BaSiSe3 (C2/m) was studied in HISS, where its calculated band gap Eg equals 3.48 eV. ZnHg2Cd2Te5 (Cm) was studied in revPBE0, where its calculated band gap Eg equals 1.48 eV. Within GW (G0W0@HSE06), KBe4As3 (P4/mmm) is found to have a calculated band gap Eg of 1.28 eV. SnPbGe2 (Pmc21) (-1.6% biaxial strain in the (001) plane) was studied in r²SCAN+rVV10, where its calculated band gap Eg equals 0.00 eV. Within HSE06 hybrid DFT, InAl5As6 (P-31m) (-3% uniaxial strain along [1-100], other dimensions held) is found to have a calculated band gap Eg of 0.00 eV. Ga2Cu2GeO6 (C2/m) (at 9 GPa) was studied in DD-r²SCANH, where its calculated band gap Eg equals 3.56 eV. Within HISS, Nb3Ta3As3Sb2P (C2) (at 6 GPa) is found to have a calculated band gap Eg of 0.00 eV. NaSr2InI4Br2 (P1) was studied in r²SCAN+D3(BJ)-ATM, where its calculated band gap Eg equals 3.51 eV. Within HISS, HfAgIn (P63/mmc) is found to have a calculated band gap Eg of 0.00 eV. AgRh2Ru (P4/mmm) was studied in HSE12s, where its calculated band gap Eg equals 0.00 eV. Zn3SnSe4 (I-42m) was studied in HSE06 hybrid DFT, where its calculated band gap Eg equals 1.21 eV. Within DFT-LDA, scheelite lutetium niobate (I4_1/a) is found to have a calculated band gap Eg of 3.67 eV. Within DFT (PBEsol), GaRbBr6 (P1) is found to have a calculated band gap Eg of 2.26 eV. MgS (I-4m2) (on the lattice of MnS) was studied in r2SCAN meta-GGA, where its calculated band gap Eg equals 4.19 eV. Within optB88-vdW, Ta6O (C2/m) (+1.2% biaxial strain in the (001) plane) is found to have a calculated band gap Eg of 0.00 eV. Th2N2Se (P-3m1) (+2% uniaxial strain along [1-100]) was studied in DFT (PBEsol), where its calculated band gap Eg equals 1.29 eV.